[LAK] GdVO4 (I41/amd), +1% biaxial strain in the (110) plane: mean electron effective mass = 1.15 electron masses
[PBE] NaLaHf2O6 (P4/mmm, #123) (remark: doubtful): mean electron effective mass = 1.29 electron masses
[r2SCAN] Li2SbNbO6 (R-3, #148): mean electron effective mass = 0.76 electron masses
[PBE+U] Pb2SnTiO6 (Amm2, #38): mean electron effective mass = 0.51 electron masses
[LDA] Cs3TaO8 (I-42m, #121), -1.5% biaxial strain in the (110) plane: mean electron effective mass = 1.17 electron masses
[r2SCAN] Al2PSb (P3m1, #156), -1.5% uniaxial strain along [11-20], other dimensions held: mean electron effective mass = 0.19 electron masses
[PBE] Sn2GeSiO8 (I-4, #82): mean electron effective mass = 0.19 electron masses
[mBJ] Zn2SiGeN4 (Pc, #7): mean electron effective mass = 0.31 electron masses
[PBEsol] Li2Co3TaO8 (R-3m), +2% uniaxial strain along [0001], other dimensions held: mean electron effective mass = 1.49 electron masses
[PBE] BaSrScTaO6 (P4/nmm, #129): mean electron effective mass = 0.55 electron masses
[PW91] YGa2Al3N6 (P3m1, #156): mean electron effective mass = 0.23 electron masses
[PBEsol] In2Ga3P5 (R3m, #160), -2.25% biaxial strain in the (0001) plane: mean electron effective mass = 0.09 electron masses
[SCAN] Zn2Ge2AsP3 (C2, #5), at 6 GPa: mean electron effective mass = 0.36 electron masses
[PBEsol] CaSnHf2O6 (Amm2): mean electron effective mass = 0.77 electron masses
[r2SCAN] rutile NiF2 (P42/mnm, #136), -0.8% biaxial strain in the (001) plane: mean electron effective mass = 2.18 electron masses
[GFN1-xTB (tight binding)] W3S5Se, sheet, +0.75% uniaxial strain along a shortest lattice vector: mean electron effective mass = 0.40 electron masses
[PBE] Mg4ZnO5 (R-3m), -3% biaxial strain in the (10-10) plane: mean electron effective mass = 0.38 electron masses
[LDA] Bi3SbS3Te3 (R3m, #160), +2% uniaxial strain along [1-100], other dimensions held: mean electron effective mass = 0.32 electron masses
[r²SCAN+rVV10] Ga5AlP5As (Cm, #8), at 1 GPa (remark: doubtful): mean electron effective mass = 0.26 electron masses
[r2SCAN] AlPb2TaO6 (Pmm2), on the lattice of ScPb2TaO6 (remark: doubtful): mean electron effective mass = 0.51 electron masses
[PW91] Hf2ZrTiO8 (Cmm2, #35) (remark: doubtful): mean electron effective mass = 1.49 electron masses
[PBE+D3(BJ)] Ga3AlN4 (Pm), -1.5% biaxial strain in the (001) plane: mean electron effective mass = 0.21 electron masses
[r2SCAN] YScInN3 (P3m1), -2% uniaxial strain along [0001]: mean electron effective mass = 0.50 electron masses
[PBE] Pb3ZrHf2O9 (Cm, #8) (remark: doubtful): mean electron effective mass = 0.35 electron masses